Simulation summary

Crystal; Space group; System; Theory; Remark; Result
amorphous ternary oxide containing indium and zinc in a mole ratio of 5 to 1; -; O atom (neighbours In at 2.13 Å (which has 5 O), In at 2.14 Å (5 O), In at 2.25 Å (6 O), In at 2.37 Å (6 O)), quenched sample #1, defects: none, rearranged to lower energy, broadening: 1 eV, energy calibration: measured ZnO peak; LAK with a full core hole on r2SCAN geometries; "such values missed their lab check; a learned potential made the glass"; "oxygen K-edge photoabsorption onset (defined by σ reaching 0.25 Mb) 531.57 eV; center of gravity of the O K-edge absorption from 528 to 548 eV 537.86 eV; energy position of peak 1 of 2 in the O K-edge X-ray absorption near-edge structure 533.5 eV; O K-edge photoabsorption peak location (no. 2 of 2) 537.8 eV"
F-terminated m-HfO₂(-111) (18.3 F nm⁻²); -; "surface F atom (bonded to Hf; 0.5 Å below the adsorbate-free surface's top heavy atom) beside intact adsorbed ZnEt2, at a coverage of 0.76/nm²"; r2SCAN+rVV10; "the surface is metastable, as it has a lower form; a bond of the surface opens"; d_F-Hf 1.91 angstrom
zinc-blende gallium phosphide; -; germanium-on-phosphorus substitution, charge 0, spin 1/2, about C1 symmetry, nucleus: P with 4 Ga at 2.36 to 2.38 Å, 3.89 Å from the atom with the most spin; DD-PBE0 on HSE06 geometries; sensitive to the k-mesh; integrated spin magnetization in the atom's Voronoi volume 0.052 electrons
TaI₅* + Si* → TaI₄* + SiI* on Si-terminated TaSi₂(10-12) with a Si precoverage of 11.8 per nm²; -; surface cell area 1.53 nm²; harmonic transition-state theory on RPBE//rev-vdW-DF2; "an adsorbed state may be short-lived; the surface itself rearranges; the barrier may be too high, as the path starts above the reactants' lowest state; may be too fast, as any rise to the separated fragments isn't counted"; "log10 of the forward rate constant in site⁻¹ s⁻¹ at 200 °C and unit coverages 5.3; log10 of the forward rate constant in site⁻¹ s⁻¹ at 300 °C and unit coverages 6.6; log10 of the forward rate constant in site⁻¹ s⁻¹ at 400 °C and unit coverages 7.5"
gas-phase dissociative electron attachment e⁻ + Si(OMe)3(dmae) → Si(OMe)3⁻ + dmae; -; dmae: 2-dimethylaminoethoxo; ωB97M-V//ωB97X-D3(BJ); not checked against measurements; minimum energy thermochemically required for the reaction at 0 K 3.88 eV
Cl-modified Mo(100) (1.3 Cl nm⁻² added to the bare surface); -; recoil ejection of Cl from the surface, individual trajectory of chlorine recoiling perpendicularly outward from the very top of the slab, initial kinetic energy 4.892 eV, 2 Cl–Mo bonds to the surface, 0 K, 0.79 nm² cell; r2SCAN molecular dynamics; the fragment may still share charge with the slab where its flight was stopped; "peak magnitude of the restoring force acting on the Cl recoil 2.10 eV/Å; displacement of Cl along the outward surface normal at the maximum restoring force 0.69 angstrom; ejection angle from the surface normal as the Cl clears the surface 0 deg; tangential kinetic energy of the chlorine atom as it breaks free of the surface 0.00 eV; slab KE as Cl clears the surface 0.05 eV; Δr_max of the slab atoms as the ejected Cl comes clear 0.06 angstrom"
gaseous MnCp(CO)2(NCMe); -; name: (acetonitrile)dicarbonyl(cyclopentadienyl)manganese; r2SCAN-D4//ωB97X-D3(BJ); not checked against measurements; "vertical ionization energy 6.55 eV; vertical detachment energy (VDE) of the anion as a loosely bound fragment complex 2.30 eV"
bilayer of SnSSe (S-Sn-Se from the bottom) sliding from AbC AcB to AbC BaC stacking; -; atomic planes listed from the bottom, A/B/C for anions and a/b/c for cations; r2SCAN+rVV10; not checked against measurements; "magnitude of ΔV across a lone SnSSe layer on this lattice 0.301 V; change in the electrostatic potential step (top vacuum minus bottom vacuum) -31.5 mV; switchable 2D polarisation (half the magnitude of the change in vertical dipole per unit area) 0.139 pC/m; E_bind in the AbC BaC configuration 16.00 meV Å⁻²; barrier height for sliding out of AbC BaC stacking 20.33 meV per unit cell; sliding energy barrier per unit area, starting from AbC BaC stacking 1.682 meV Å⁻²"
amorphous ternary oxide containing gallium and zinc in a mole ratio of 1 to 5; -; nearest metal to an H on metal at an O vacancy holding two H (charge 0); DFT (r2SCAN); "such values missed their lab check; a learned potential made the glass; most sites include a lasting rearrangement of the glass"; "largest magnitude of the ⁷¹Ga quadrupole coupling constant C_Q over 6 sites where the metal is Ga 22.3 MHz; 1σ dispersion of the absolute quadrupole coupling constant C_Q of gallium-71 over 6 sites occupied by gallium 6.7 MHz"
Al₂O₃-on-GaN heterostructure with (0001) substrate orientation; -; "O atom (bonded to 2 Al at 1.80 to 1.87 Å and 1 Ga at 1.84 Å; 2.9 Å from the defect's centre; 0.7 Å into the amorphous Al2O3 from the interface at the Ga face (0001) of GaN) at an O vacancy with added 2 H (charge 0; 0.7 Å into the amorphous Al2O3 from the interface at the Ga face (0001) of GaN) in a stack"; r2SCAN ΔSCF on HSE06 geometries; "atoms' shifts narrowly missed their lab check; one small model of the interface; the glass has partly ordered"; O 1s XPS peak shift toward higher binding energy from the average position inside the amorphous Al₂O₃ before the defect is introduced -0.91 eV
gaseous Ta(CH2SiMe3)Cl4; -; name: tetrachloro(trimethylsilylmethyl)tantalum; binary-encounter-Bethe (BEB) theory on Hartree-Fock orbitals with an ωB97M-V threshold; not checked against measurements; "Maxwellian electron-impact ionization rate coefficient at T_e = 2 eV 3.9e-16 m³/s; Maxwellian electron-impact ionization rate coefficient at T_e = 3 eV 4.2e-15 m³/s; Maxwellian electron-impact ionization rate coefficient at T_e = 5 eV 3.3e-14 m³/s; Maxwellian electron-impact ionization rate coefficient at T_e = 10 eV 1.9e-13 m³/s"
BN; F-43m; interstitial Fe, charge -1, 1 unpaired electron, no free-carrier scattering, 1e20 defects/cm³; HSE06 (partly with r2SCAN force constants) + T-matrix and Boltzmann transport; "the same calculation in r2SCAN missed its lab check on dopants that give free carriers; the defect's scattering is probably a little low; leaves out scattering by the defect's spin or reorientation; may not be converged in the phonon mesh; from a small supercell, whose images affect the defect strongly"; "lattice contribution to the thermal conductivity at 200 K 375 W/mK; lattice contribution to the thermal conductivity at 400 K 217 W/mK; lattice contribution to the thermal conductivity at 600 K 195 W/mK"
loss of adsorbed cyclo[CCH₂CH₂CHCHCH₂CH₂CH] from adsorbed Ir(cyclo[CCH₂CH₂CHCHCH₂CH₂CH])(MeCp), leaving adsorbed Ir(MeCp), on Ir(111); -; -; harmonic transition-state theory on r2SCAN+rVV10//rev-vdW-DF2; "the same calculation in rev-vdW-DF2 missed its lab check on barriers; an adsorbate's ring lies on the surface, and has nearly left its metal; only an estimate, as no saddle converged"; "log10 of the rate constant of the forward reaction in s⁻¹ at 200 °C -5.1; log10 of the rate constant of the forward reaction in s⁻¹ at 300 °C -1.7; log10 of the rate constant of the forward reaction in s⁻¹ at 400 °C 0.6"
an O vacancy with added S near the interface of amorphous HfO2 on amorphous InGaZnO4; -; 5.7 Å into the amorphous HfO2 from interface 1; HISS; "one site in one model; one charge is only metastable; the passivant doesn't stay bonded at the defect; includes a wider rearrangement of the stack; an unsure charge correction; the same calculation in HSE06 missed its lab check"; +6/0 CTL referenced to the VBM of amorphous InGaZnO₄ 3.66 eV
bare Rh(111); -; ordered monolayer of the carboxylic acid C13H10O2 (R-COOH → RCOO* + ½ H2, R = biphenyl-4-yl); BEEF-vdW on rev-vdW-DF2 geometries; this kind of calculation missed its lab check; grafting density giving the lowest per-molecule energy (of 3.22, 4.02 and 4.6) 4.02 molecules/nm²
diffusion of the pair of substitutional B and a vacancy on Si sites along the (101) twin boundary in C54 TiSi2; -; with a the shortest axis and c the longest; RPBE; not checked against measurements; defect segregation energy with respect to bulk TiSi₂ (negative = bound) -1.36 eV